At the HSE level, LaIrPd in Imma, orthorhombic shows a theoretical energy band gap of 0.00 eV. According to PET-MAD-S 1.6 (machine-learned potential), YAg$_3$Pd$_8$Bi$_4$ in I4/mmm, tetragonal (remark: doubtful: it relaxed to a cell whose proportions differ from the given one's by over 8%) has a bulk modulus K of 108 GPa. At the r²SCAN level, a neutral missing As atom in Ti$_2$NAs in P6$_3$/mmc, hexagonal (32-atom supercell, referenced to the pure elements) shows an energy of formation of 2.50 eV. At the HSE level, the (1 0 0) surface plane of MgGaNO in Pca2$_1$, orthorhombic (14.0 Å thick) shows a theoretical direct band gap of 2.993 eV. According to HSE, ZnCd$_4$Se$_4$S in I$\bar{4}$, tetragonal has a theoretical energy band gap of 1.76 eV. At the r²SCAN+rVV10 level, Sn at a substitutional site in Pt in Fm$\bar{3}$m, cubic (1 of 27 replaced) (remark: doubtful) shows a substitution energy of -1.54 eV. At the DFT-LDA level, a neutral In vacancy in RhPdCuIn in F-43m (32-atom cell) shows a DOS near E$_F$ (about ±0.4 eV) of 0.695 states/eV per atom. At the vdW-DF-cx level, a neutral Ti interstitial in ZrTi3O8 in P-4m2 (48-atom cell) (remark: doubtful: the moment doesn't fit the electron count, so bands are partly filled on this k-mesh) shows a theoretical max. energy gap near E$_F$ of 2.170 eV and a theoretical HOMO-LUMO energy gap ΔE$_{HL}$ of 0.000 eV. According to r²SCAN, the (11$\bar{2}$0) surface plane of FrKCl$_2$ in R$\bar{3}$m, rhombohedral (9.3 Å thick) has a surface energy γ of 0.22 J/m2. According to HISS, Ga$_5$SbAs$_2$Se$_3$ in Pmm2, orthorhombic has a theoretical energy band gap of 1.40 eV. According to WC, a neutral missing Al atom (site 2 of 3) in InAl$_3$B$_2$P$_6$ in P1, triclinic (24-atom supercell, referenced to the pure elements) (remark: doubtful: it includes the strain energy of another functional's geometry) has an energy of formation of 2.77 eV. According to vdW-DF2, La$_8$Sb$_2$SeS$_5$ in Fmmm, orthorhombic (remark: doubtful: it includes the strain energy of another functional's geometry) has a formation energy referenced to the Pmmm phases of La$_4$SbSe$_3$ and La$_4$SbS$_3$ of 8.017 meV atom⁻¹. At the rVV10 level, Ag2CuSn2 in Fmmm shows a cell parameter a of 4.531 Å, a b-axis lattice constant of 4.558 Å, a length of lattice vector c of 20.40 Å, a crystallographic density D$_x$ of 8.145 g/cc, a mean nearest-neighbour distance of 2.866 Å and an average distance between Sn and its 8 nearest neighbours of 3.153 Å. According to HSE, the neutral C interstitial in Mg$_4$SnSb in P4/mmm, tetragonal (48-atom supercell, referenced to the pure elements) (remark: doubtful: it includes the strain energy of another functional's geometry) has an energy of formation of 1.06 eV. According to GAM, the (11$\bar{2}$0) surface plane of CsHgTlCl$_6$ in P312, trigonal (13.7 Å thick) has a conduction band minimum below the vacuum level of 4.86 eV. According to GGA-PBEsol, GaAlAsSb in Pmm2 has an E$_{form}$ of -0.23 eV atom⁻¹. According to GGA-PBEsol, MgZr$_2$Ir$_3$ in P4/mmm, tetragonal (remark: without LO-TO splitting) has a top zone-centre optical mode of 348 cm^-1. At the DD-RSH-CAM level, chalcopyrite ZnGeAs$_2$ shows a theoretical max. energy gap near E$_F$ of 1.083 eV and a theoretical HOMO-LUMO energy gap ΔE$_{HL}$ of 1.083 eV. In experiments on ZnGeAs2 (I-42d), the band gap is 1.16 eV (thermal gap, extrapolated to 0 K, conductivity). According to r²SCAN, Ti$_5$Cu in Cmmm, orthorhombic has an E$_{form}$ of 0.04 eV atom⁻¹. At the r²SCAN level, a neutral Al-on-Ti antisite (6-fold site) in Hf2Ti3Al2C3 in R-3m (40-atom cell) shows an average outward breathing displacement of the defect's nearest neighbours of 0.006 Å and a maximum host-atom displacement of 0.019 Å. According to rMS-RPBEl, Al replacing Sn (site 1 of 2) in MgPbSnS$_3$ in P3m1, trigonal (1 of 8 replaced) (remark: doubtful: it includes the strain energy of another functional's geometry) has a substitution energy of -0.50 eV. According to r²SCAN, the (100) surface of Cs2TlCl5 in I4mm (11.6 Å film) has a surface energy γ of 0.11 J/m2. At the optPBE-vdW level, Au replacing Pt in CoPtNiAl$_3$ in P4/mmm, tetragonal (1 of 8 replaced) (remark: doubtful: the cells may differ in a second way, such as a distortion that only some of them made, so their differences needn't come from the stated change) shows a DOS near E$_F$ (about ±0.4 eV) of 0.419 states/eV per atom. According to GGA-PBEsol, Co replacing Ru in SrRuIr$_2$Ga$_4$ in R$\bar{3}$m, rhombohedral (1 of 4 replaced) has a substitution energy of 0.01 eV. At the HSE level, the (1 0 0) surface plane of CaVAs$_2$O$_8$ in C2/m, monoclinic (8.0 Å thick) shows a conduction band minimum below the vacuum level of 6.04 eV. According to HSE, a neutral missing Zn atom in La$_2$Pd$_5$Zn$_2$ in P4/mmm, tetragonal (simulation box of 36 atoms) has a DOS near E$_F$ (about ±0.4 eV) of 0.368 states/eV per atom. At the GGA-PBEsol level, Mg$_2$ZrAu$_2$Ga$_2$ in C2/m, monoclinic shows a reflectance at 589 nm of 48.43 %, an index of refraction at 589 nm of 3.256, an Im(ñ) at 589 nm of 2.673 and an Im(ñ) at 193 nm of 2.023. According to PET-OMat-S (machine-learned potential), a neutral missing Ge atom in Sc$_2$V$_2$Ge$_2$N in I4/mmm, tetragonal (35-atom supercell, referenced to the pure elements) has an energy of formation of 2.45 eV. According to optB86b-vdW, a nanosheet of AgSeO3 in P21/m (2 ML) has a DOS near E$_F$ (about ±0.2 eV) of 0.658 states/eV per atom. According to r²SCAN+rVV10, Ti replacing Lu (site 2 of 3) in YLuO$_3$ in Cm, monoclinic (1 of 6 replaced) has a total magnetic moment per cell of 1 μB and a maximum local spin moment of 0.746 μB. According to DFT-LDA, a neutral Sc-on-Ir antisite in B2 ScIr in Pm-3m (32-atom cell, Ir-rich) (remark: doubtful: it includes the strain energy of another functional's geometry) has an energy of formation of 3.96 eV. According to HSE, the (0 0 1) surface plane of BaHfSe$_3$ in Cmcm, orthorhombic (10.4 Å thick) has a surface energy γ of 0.34 J/m2.